First-principles data

PdPtNb2 in P4/mmm, tetragonal
functional: PBEsol
lowest optical phonon at the zone centre (negative if imaginary): 107.1 cm⁻¹
resistivity from phonons at 300 K (in the basal plane): 11.03 μΩ cm
resistivity from phonons at 300 K (along c): 9.222 μΩ cm
electron-phonon coupling constant λ: 0.373
electrons' mean free path at 300 K: 8.409 nm

Ga2In3AlAs2P4 in C2, monoclinic
functional: PET-OMAD-S (machine-learned potential)
shear modulus (Hill average): 32.55 GPa
Young's modulus (Hill average): 84.11 GPa
highest zone-centre vibration of the computed cell: 397.6 cm⁻¹
energy of mixing from In2GaAsP2 and Al2GaAsP2 in the I-4m2 structure: 1.772 meV/atom
Poisson's ratio (Hill average): 0.292
Vickers hardness (empirical estimate): 4.915 GPa

ZnSnTe2 in P3m1, trigonal
functional: EV93
calculated smallest direct gap: 0.601 eV

Sn2Ge3S2Se3 in R3m, rhombohedral
functional: PET-MAD-S 1.6 (machine-learned potential)
remark: doubtful: the cell is unstable against strain in DFT
bulk modulus: 27 GPa